| crystal | space group | case | method | remark | result |
|---|---|---|---|---|---|
| HfZrGe2O8 | Pmmm | - | PBE | - | wavenumber of the lowest-lying optical phonon at the Brillouin zone centre (negative if imaginary) 41.84 cm^-1 |
| sulvanite copper tantalum telluride | - | - | PBE | - | wavenumber of the lowest-lying optical phonon at the Brillouin zone centre (negative if imaginary) 62.85 cm^-1; ⟨ε_∞⟩ 8.926; mean long-wavelength refractive index 2.988; optical birefringence (extraordinary minus ordinary) 0.000 |
| PtNi₅ | Cmmm, #65 | -2% axial strain in the [001] direction | MEAM (force field) | - | strain-induced change in total energy 1.817 meV/atom; uniaxial stress (tension positive) -2.518 GPa |
| Ba₂S₃ | I4₁md, #109 | +4.5% strain along [001], no Poisson relaxation | PBEsol | - | average distance from each atom to its closest neighbor 2.673 Å; shortest center-to-vertex distance in the S coordination polyhedron 2.105 Å; largest S–ligand distance in the first coordination shell 3.375 Å |
| InGaAlN₃ | P3m1, #156 | - | GW (G₀W₀@LDA) | - | computed lowest direct bandgap 1.813 eV |
| V₂PBr | Amm2, #38 | P = 10 GPa | PBE | - | computed bandgap energy 0.00 eV |
| Ni₂TeCS₂ | P2₁, #4 | - | PBE | - | a 5.351 Å; cell parameter along the b axis 5.941 Å; lattice constant c 6.015 Å; crystal density 5.594 g/cc; average distance from each atom to its closest neighbor 2.025 Å; conventional unit-cell parameter β 94.42 deg |
| Y₃Sc₂InN₆ | Cm, #8 | - | PET-OMat-S (machine-learned potential) | - | enthalpy of formation -1.46 eV atom⁻¹ |
| PdNiSi | P3m1, #156 | +0.5% axial strain in the [1-100] direction | r2SCAN | doubtful: it relaxed to a cell whose proportions differ from the given one's by over 8% | cell volume per atom 13.2 Å³ per atom |
| CdZnTe₂ | P3m1, #156 | -0.8% axial strain in the [1-100] direction | GLLB-SC | - | computed bandgap energy 1.40 eV |
| InAlSb₂ | P3m1, #156 | - | PET-OMat-S (machine-learned potential) | without LO-TO splitting | ω_max(Γ) 290 cm^-1 |
| Sc2InGaO6 | P-3m1 | +1.5% uniaxial strain along [11-20] | PET-MAD-S 1.6 (machine-learned potential) | - | cell volume per atom 12.2 Å³ per atom |
| Y2Sc2AlN5 | R3m | - | PET-OMAD-S (machine-learned potential) | - | cell volume per atom 11.8 Å³ per atom |
| MoW₂O₉ | Cmmm, #65 | +1.5% axial strain in the [001] direction | r2SCAN+rVV10 | - | strain-induced change in total energy 5.862 meV/atom; uniaxial stress (tension positive) 8.246 GPa |
| CoNi₃ | I4/mmm, #139 | +2% axial strain in the [001] direction | PBEsol | - | ⟨ε_⊥⟩ -0.677 % |
| VSnS₄ | - | 2D sheet, uniaxially strained in-plane by +2%, normal to a shortest lattice vector | PET-OMat-S (machine-learned potential) | - | strain-induced change in total energy 3.018 meV/atom; 2D uniaxial stress σ (positive in tension) 1.298 N/m |
| LuIr₃B₂ | P6/mmm, #191 | - | r2SCAN | doubtful | density of states within about 0.2 eV of the Fermi energy 0.298 states/eV per atom |
| zinc-blende AlP | F-43m | -0.8% uniaxial strain along [110] | PBEsol+D3 | - | cell volume per atom 20.4 Å³ per atom |
| Ta₂W₂S₅Se₃ | Cm, #8 | +4.5% biaxial (100) strain at constant perpendicular cell length | RPBE | - | computed bandgap energy 0.00 eV |
| CoPtB | Fmmm, #69 | - | r2SCAN | - | computed bandgap energy 0.00 eV |
| B2NAs | P-6m2 | on the lattice of B2NP | LDA | - | density of states within about 0.2 eV of the Fermi energy 0.004 states/eV per atom |
| Ti₄FeIr₂Co | R-3m, #166 | - | PBEsol | - | cell volume per atom 13.8 Å³ per atom |
| bismuth telluride | - | 2D sheet, ε_xx = +3%, other strain components zero, x ∥ shortest lattice vector | HSE06@PBE | - | conduction band minimum below the vacuum level 4.42 eV |
| Sn₂C₃Si₃ | Pm, #6 | - | r2SCAN | - | density of states within about 0.2 eV of the Fermi energy 0.234 states/eV per atom |
| Ag₂Cu₃Al₃ | C2/m, #12 | - | vdW-DF-cx | - | cell volume per atom 14.2 Å³ per atom |
| GaAl₄As₅ | R3m, #160 | +2.4% isotropic strain within the (0001) plane | PBE | - | cell volume per atom 24.5 Å³ per atom |
| WAsBr | P-3m1, #164 | - | optB86b-vdW | - | cell volume per atom 20.2 Å³ per atom |
| MgBi₂TiS₆ | R3, #146 | - | PBEsol | - | wavenumber of the lowest-lying optical phonon at the Brillouin zone centre (negative if imaginary) 58.12 cm^-1 |
| InGa5P3As3 | Pm | - | GFN1-xTB (tight binding) | - | cell volume per atom 23.4 Å³ per atom |
| Si₃C₂Ge | P3m1, #156 | P = 2 GPa | LAK | - | computed bandgap energy 0.00 eV |
| Y2GeSiO7 | Cm | - | SCAN | doubtful: it includes the strain energy of another functional's geometry | enthalpy of formation -3.22 eV atom⁻¹ |
| TiSO₅ | Pnma, #62 | - | PBEsol0 | - | computed bandgap energy 4.41 eV |